Simulation summary

NaCu2Ti2Te4 (R3m) / DFT (r2SCAN) / ρ_calc 5.75 g/cm^3 / formation energy ΔEcp relative to the most competing phases 170 meV per atom / cohesive energy of the solid 3.58 eV/atom / density of states at the Fermi level 0.30 per eV per atom
GaTeCl (Pnnm) / r2SCAN+D4 / ρ_calc 4.44 g/cm^3 / formation energy ΔEcp relative to the most competing phases -54 meV per atom; vs observed: GaTeCl (phase not stated): density 4.17 g/cm³
Na4TeO5 (I4) / r2SCAN+rVV10 / ρ_calc 4.02 g/cm^3 / formation energy ΔEcp relative to the most competing phases 45 meV per atom / cohesive energy of the solid 3.83 eV/atom
ZnThWO6 (P-1) / DFT (r2SCAN) / ρ_calc 7.84 g/cm^3 / formation energy ΔEcp relative to the most competing phases 79 meV per atom / cohesive energy of the solid 6.35 eV/atom
CsCl-type RhIn (Pm-3m) / DFT-PBE / ρ_calc 10.66 g/cm^3 / formation energy ΔEcp relative to the most competing phases -120 meV per atom / cohesive energy of the solid 4.41 eV/atom / density of states at the Fermi level 0.73 per eV per atom
LiNiFeO3 (C2) / r2SCAN+U / ρ_calc 5.24 g/cm^3 / formation energy ΔEcp relative to the most competing phases 7 meV per atom
KBaCrF6 (P3m1) / r2SCAN+U / ρ_calc 4.48 g/cm^3
Rb2Lu2TeS3 (R3m) / r2SCAN+rVV10 / ρ_calc 5.54 g/cm^3 / formation energy ΔEcp relative to the most competing phases 33 meV per atom / cohesive energy of the solid 4.78 eV/atom
CuFeI4 (I-4) / r2SCAN+U / ρ_calc 4.63 g/cm^3 / formation energy ΔEcp relative to the most competing phases 24 meV per atom
PaN2 (C2/m) / DFT-PBEsol / ρ_calc 11.09 g/cm^3
LaGd2Au2 (Pbam) / DFT (r2SCAN) / ρ_calc 10.40 g/cm^3 / formation energy ΔEcp relative to the most competing phases 46 meV per atom / cohesive energy of the solid 4.45 eV/atom / density of states at the Fermi level 0.90 per eV per atom
BaCuSe2 (I4/mmm) / DFT (r2SCAN) / ρ_calc 5.77 g/cm^3 / cohesive energy of the solid 3.97 eV/atom
Fe8Zn2C (Cmmm) / DFT (r2SCAN) / ρ_calc 7.77 g/cm^3 / cohesive energy of the solid 4.28 eV/atom / density of states at the Fermi level 0.539 per eV per atom
MgMn2Ti3O8 (R-3m) / DFT (r2SCAN) / ρ_calc 4.34 g/cm^3 / formation energy ΔEcp relative to the most competing phases 23 meV per atom / cohesive energy of the solid 6.07 eV/atom
SrAs (P-62m) / DFT (r2SCAN) / ρ_calc 4.36 g/cm^3 / formation energy ΔEcp relative to the most competing phases -31 meV per atom / cohesive energy of the solid 3.62 eV/atom
BeCN2 (P41212) / DFT-PBE / ρ_calc 1.26 g/cm^3 / formation energy ΔEcp relative to the most competing phases 90 meV per atom / cohesive energy of the solid 5.91 eV/atom